1. monoclinic YAu6Al (C2/m, monoclinic), (010) surface plane, film thickness 4.3 Å: PBEsol (remark: doubtful) DOS near E_F (about ±0.2 eV) 0.357 states/eV per atom
2. tetragonal PtNi2Ga (I-4m2, tetragonal), (100) surface plane, film thickness 7.5 Å: LDA DOS near E_F (about ±0.2 eV) 1.287 states/eV per atom
3. GaSb, (100) surface slab, approximately 14 Å thick, with P on the outermost Sb sites: vdW-DF3-opt1 DOS near E_F (about ±0.2 eV) 0.413 states/eV per atom
4. tetragonal Nb6WPt (I4/mmm, tetragonal): WC DOS near E_F (about ±0.2 eV) 0.768 states/eV per atom